Simulation summary

crystal; case; theory; remark; bond strength (BDE, 0 K) [eV]
gas-phase bond fission CHF2CHF2 → 2 CHF2; parent molecule: 1,1,2,2-tetrafluoroethane; CCSD(T)//ωB97X-D3(BJ); not checked against measurements; 4.03
gas-phase dissociation benzotriazole → C6H4N3 (SMILES c1ccc2c(c1)[N]N=N2) + H; -; PBE0-D3(BJ)//ωB97X-D3(BJ); not checked against measurements; 4.42
gas-phase dissociation AlH(NMe2)2 → Al(NMe2)2 + H; -; B2GP-PLYP-D3(BJ)//ωB97X-D3(BJ); not checked against measurements; 3.64
dissociation of CHBr into CH and Br in the gas phase; -; ωB97M-V//ωB97X-D3(BJ); "not checked against measurements; a ground state's spin is unsure"; 3.31
gas-phase dissociation CuCl(CNMe) → Cu(CNMe) + Cl; CNMe: methyl isocyanide; r²SCAN-D4//ωB97X-D3(BJ); not checked against measurements; 5.30
unimolecular gas-phase decomposition of C(OH)2 to C(OH) + OH; -; ωB97M-V//ωB97X-D3(BJ); not checked against measurements; 4.71
dissociation of WSF into WS and F in the gas phase; -; CCSD(T)//ωB97X-D3(BJ); "not checked against measurements; a ground state's spin is unsure"; 5.89
unimolecular gas-phase decomposition of CH2FCHF to CH2F + CHF; parent molecule: 1,2-difluoroethyl radical; r²SCAN-D4//ωB97X-D3(BJ); not checked against measurements; 3.87
dissociation of Si(SiCl3)Cl into Si(SiCl3) and Cl in the gas phase; -; B2GP-PLYP-D3(BJ)//ωB97X-D3(BJ); not checked against measurements; 4.18
dissociation of OCH3 into HCHO and H in the gas phase; parent molecule: methoxy radical; r²SCAN-D4//ωB97X-D3(BJ); not checked against measurements; 1.12
the gas-phase dissociation MoCl3(NEtMe) → MoCl2(NEtMe) + Cl; -; PBE0-D3(BJ)//ωB97X-D3(BJ); not checked against measurements; 3.44
the gas-phase dissociation WH4 → WH3 + H; -; B2GP-PLYP-D3(BJ)//ωB97X-D3(BJ); not checked against measurements; 2.89
the gas-phase dissociation BCl3(OMe2) → BCl2(OMe2) + Cl; -; ωB97M-V//ωB97X-D3(BJ); not checked against measurements; 5.06
dissociation of CH2FCl into CH2Cl and F in the gas phase; -; CCSD(T)//ωB97X-D3(BJ); not checked against measurements; 4.66
dissociation of TaHCl3 into TaCl3 and H in the gas phase; -; ωB97M-V//ωB97X-D3(BJ); "not checked against measurements; a ground state's spin is unsure; spin-contaminated"; 2.79
dissociation of TiCl2Br2 into TiClBr2 and Cl in the gas phase; -; B2GP-PLYP-D3(BJ)//ωB97X-D3(BJ); not checked against measurements; 4.09